First-principles data

## SrSc₂NbO₆ [Pmc2₁]
MACE-MPA-0 (machine-learned potential) results
formation energy per atom: -3.15 eV atom⁻¹

## In₅GaAlN₇ [R3m]
r2SCAN results
remark: doubtful: it includes the strain energy of another functional's geometry
formation energy per atom: -0.29 eV atom⁻¹

## W₂C [Pbcn]
MACE-MPA-0 (machine-learned potential) results
formation energy per atom: -0.07 eV atom⁻¹
expt.: W2C (P-3m1): formation enthalpy -26.4 kJ/mol (298 K)

## SrPd2As2 [P4/nmm]
WC results
remark: doubtful: it includes the strain energy of another functional's geometry
formation energy per atom: -0.78 eV atom⁻¹

## MgCd3Zn4O8 [Cm]
PBEsol results
formation energy per atom: -1.43 eV atom⁻¹

## AuSbO₂ [R3̄m]
PBEsol results
remark: doubtful
formation energy per atom: -0.57 eV atom⁻¹

## PbSrHfSnO6 [Pmmm]
r2SCAN results
formation energy per atom: -2.60 eV atom⁻¹

## wurtzite ZnTe [P6₃mc]
PET-OMat-S (machine-learned potential) results
formation energy per atom: -0.47 eV atom⁻¹
expt.: ZnTe (F-43m): formation enthalpy -28.1 kcal/mol (298 K)

## ordered AlP₀.₅As₀.₅ [R3m]
RPBE results
remark: doubtful: it includes the strain energy of another functional's geometry
formation energy per atom: -0.54 eV atom⁻¹

## Ti2S3Se, sheet
PBEsol results
formation energy per atom: -1.28 eV atom⁻¹

## WMoCoB₂ [Cmmm]
PBEsol results
formation energy per atom: -0.45 eV atom⁻¹

## Pt3ISn2N [R3m]
PBEsol results
formation energy per atom: 0.02 eV atom⁻¹

## PtNiSi₂ [P4mm]
PBE results
remark: doubtful: it includes the strain energy of another functional's geometry
formation energy per atom: -0.46 eV atom⁻¹

## Pb₂LaBiO₆ [P4/mmm]
PW91 results
remark: doubtful: it includes the strain energy of another functional's geometry
formation energy per atom: -1.32 eV atom⁻¹

## ScGaAlN₃ [P3m1]
PET-MAD-S 1.6 (machine-learned potential) results
formation energy per atom: -1.26 eV atom⁻¹

## NiAgSnSb [Pmn2₁]
LDA results
remark: doubtful: it includes the strain energy of another functional's geometry
formation energy per atom: 0.07 eV atom⁻¹